| formula | symmetry | functional | bulk modulus [GPa] |
|---|---|---|---|
| Ta<sub>2</sub>Ga<sub>3</sub> | P4/m | PET-MAD-S 1.6 (machine-learned potential) | 136 |
| H<sub>4</sub>NiPdS<sub>2</sub>O<sub>10</sub> | P-1 | MACE-MPA-0 (machine-learned potential) | 34 |